Simulation summary

When an O atom (bonded to 1 Al at 1.70 Å and 1 Hf at 1.90 Å with an angle of 147°; 1.5 Å from the defect's centre; 0.4 Å into the amorphous Al2O3 from the interface) at an O vacancy (charge +2; 0.5 Å into the amorphous Al2O3 from the interface) in a stack of all-amorphous HfO2-on-Al2O3 stack is calculated with PBEsol ΔSCF on HSE06 geometries (remark: atoms' shifts narrowly missed their lab check; one small model of the interface; includes a wider rearrangement of the stack; the band offset between the layers probably has the wrong sign), the ΔBE(O 1s) vs. the interior mean of defect-free amorphous HfO2 is 0.43 eV, the O 1s core-level shift in the initial-state approximation, relative to the average for atoms inside the amorphous HfO2 in the absence of the defect is 0.03 eV and the core-hole relaxation contribution to the O 1s chemical shift vs. the defect-free a-HfO2 interior average is 0.40 eV.
When Ge(OH)3–OGe(OH)3 + H3O⁺(aq) (Ge–O acid hydrolysis, GeO2 cluster model) (1 M etchant, 3 more waters treated explicitly, associative channel, distinct from the lowest-lying path found) is calculated with r2SCAN-D4/SMD//B3LYP-D4 (remark: this method missed its lab check; probably too high, as the hydronium must stay beside the bond), the largest free energy barrier at 25 °C measured from the reactants or any preceding minimum is 44.6 kJ/mol.